Simulation summary

Crystal & System & Functional & Remark & Shortest Ni–Si bond [Å] & Maximum bond distance r_max(Ni–Si) [Å] & Bond length between surface Ni and adsorbate Cr [Å] \\
\hline
clean NiSi(010) (Pnma setting, b the shortest axis) & surface Ni atom (bonded to 5 Si, and to Cr of the adsorbate; 0.1 Å above the adsorbate-free surface's top heavy atom) beside reacted Cr(CO)6 (split into C5CrO5 (on Ni and Si) and CO (on Ni)), coverage 0.89 per nm² & r2SCAN+rVV10 & the thin slab distorts; the surface is metastable, as it has a lower form; other products may be lower & 2.33 & 2.57 & 2.79 \\